DFT results

According to r2SCAN meta-GGA, Co substituting on the Cu site at the (211) twin interface in the θ phase CuAl$_{2}$ (1 solute atom per 0.74 nm²) (remark: not checked against measurements) has a segregation energy from a substitutional site in bulk CuAl2 (negative if bound) (most stable site) of -0.32 eV.